First-principles data

r2SCAN+rVV10 run on AsBa₂ [I4/mmm, no. 139] finished: bulk modulus = 27 GPa
PBEsol + spin-orbit coupling run on AlC₂Hf₄Sn [P-6m2, no. 187] finished: phonon energy below which half of the resistivity at 77 K lies = 16 meV
r2SCAN+rVV10 run on AlGaMgTe₄ [I-4, no. 82], evaluated at temperature T = 600 K finished: frequency below which heat is carried (50%) = 32 cm-1, frequency below which heat is carried (90%) = 70 cm-1
r2SCAN+rVV10 run on BaP [Pbca, no. 61], evaluated at temperature T = 300 K finished: lattice thermal conductivity (a) = 3.0 W/(m K), lattice thermal conductivity (b) = 2.6 W/(m K), lattice thermal conductivity (c) = 1.5 W/(m K)